Calculated properties

* CoSnH6 [R-3]: r2SCAN bulk modulus K 41 GPa
* Sn2Cd2S3Te [P4mm], on the lattice of Pb2Cd2S3Te: HLE17 calculated E_g 0.00 eV
* C15Bi2O15W3 [P-1], at 0.5 GPa: HSE06 calculated minimum direct band gap 2.751 eV
* CaGaAsO [P63mc], +2.25% shear strain between [0001] and [1-100]: HSE06 (remark: doubtful) m_e* 0.28 m_0
* Mn2CuCoSe4 [P-42m]: optB88-vdW (remark: doubtful) net magnetic moment μ 0.75 μB/atom
* La2NiAlO6 [R-3], spins alternating (10-11) planes: HSE06 largest atomic spin magnetic moment 0.913 μ_B
* TlTeS [P21/c]: PBEsol+D3(BJ) electronic DOS in a window of about ±0.4 eV centered on the Fermi energy 0.300 states/eV per atom
* Sr2TeSe2 [I4/mmm]: HSE06 calculated E_g 1.44 eV
* CoMoAs2 [P63/mmc]: r2SCAN calculated E_g 0.00 eV
* Hg2Zn5Se7 [I-4m2]: vdW-DF-cx m_h* (harmonic average over directions) 0.148 m_0
* NbCu2 [Fd-3m]: PBEsol elastic stiffness coefficient c44 66.28 GPa, largest atomic spin magnetic moment 0.481 μ_B, polycrystalline Poisson's ratio ν (Hill average) 0.334, polycrystalline longitudinal elastic wave velocity v_l 5.467 km s⁻¹, aggregate shear-wave velocity V_S 2.729 km s⁻¹, Debye characteristic temperature from elastic data 384.4 K
* AgCu2Sb4 [R-3m]: PET-OMat-S (machine-learned potential) average volume per atom 23.0 Å³/atom